At the HSE03 level, an ultrathin sheet of Mo4 S6 Se1 Te1 (remark: doubtful: it includes the strain energy of another functional's geometry) shows an alloy formation energy referenced to the corresponding Mo<sub>2</sub>SeS<sub>3</sub> and Mo<sub>2</sub>TeS<sub>3</sub> sheets of 1.637 meV per atom.